When silver indium tungstate (C2/c, No. 15) is calculated with r2SCAN, the specific heat at constant volume at 298 K is 0.315 J g⁻¹ K⁻¹. We ran r2SCAN on alpha-TeO2 (P41212) and found that its Fröhlich α for holes is 3.8 and its Fröhlich α for electrons is 2.5. When Bi2MnRuO8 (Cmmm) (at 300 K) is calculated with r²SCAN+U (remark: metallic, and in good metals electrons carry most of the heat; the lattice part leaves out scattering by electrons, so may be too high), the κ_L is 8.1 W/m-K, the isotope-pure lattice thermal conductivity (LTC) is 8.2 W/m-K, the lattice contribution to the thermal conductivity with 100 nm grains is 5.6 W/m-K, the lattice contribution to the thermal diffusivity is 3.0 mm²/s, the isochoric heat capacity per unit volume is 2.70 MJ/(m³ K) and the heat-capacity-weighted anharmonic linewidth-to-frequency ratio in percent is 2.5. When NdSBr (P21/c) is calculated with r²SCAN+rVV10, the specific heat at constant volume at 298 K is 0.276 J g⁻¹ K⁻¹.